DFT results

tetragonal Ir5Mn2SiB2 (space group P4/mbm, No. 127) was studied in r²SCAN, where its density of electronic states at ε_F equals 0.15 per eV per atom.
C14 Laves phase Ru2Sm was studied in r²SCAN, where its density of electronic states at ε_F equals 0.97 per eV per atom.
Within r2SCAN+rVV10, Ba2Ag4GeSb3 (space group P-4m2) is found to have a density of electronic states at ε_F of 0.34 per eV per atom.
CeNi2Ge2 (space group I4/mmm) was studied in r²SCAN, where its density of electronic states at ε_F equals 0.98 per eV per atom.
Within r²SCAN, hexagonal AlTa4C3 (space group P63/mmc, No. 194) is found to have a density of electronic states at ε_F of 0.24 per eV per atom.
monoclinic Pt2Pd8Cr (space group C2/m, No. 12) was studied in r²SCAN, where its density of electronic states at ε_F equals 1.40 per eV per atom.
tetragonal Zn12Ag3Ti (space group P4/mmm, No. 123) was studied in r²SCAN, where its density of electronic states at ε_F equals 0.28 per eV per atom.
tetragonal Ti3FeSr6O14 (space group P4mm, No. 99) was studied in r2SCAN+U, where its density of electronic states at ε_F equals 0.028 per eV per atom.
Within r²SCAN, MnIrGa (space group P-62m) is found to have a density of electronic states at ε_F of 0.40 per eV per atom.
monoclinic Pt8CoV2 (space group C2/m, No. 12) was studied in r²SCAN, where its density of electronic states at ε_F equals 0.78 per eV per atom.
monoclinic CuNi2B (space group C2/m, No. 12) was studied in r²SCAN, where its density of electronic states at ε_F equals 0.40 per eV per atom.
Ti2CrFeIr2Al2 (space group P-4m2) was studied in r²SCAN, where its density of electronic states at ε_F equals 0.22 per eV per atom.
Within r²SCAN, hexagonal ReB2 (space group P63/mmc) is found to have a density of electronic states at ε_F of 0.20 per eV per atom.
Within r2SCAN+rVV10, monoclinic PdBa8O2 (space group C2/m, No. 12) is found to have a density of electronic states at ε_F of 0.61 per eV per atom.
Within r2SCAN+rVV10, monoclinic Sn3Te2S (space group C2/c, No. 15) is found to have a density of electronic states at ε_F of 0.002 per eV per atom.
monoclinic FeZr2Ge (space group P21/m, No. 11) was studied in r²SCAN, where its density of electronic states at ε_F equals 0.53 per eV per atom.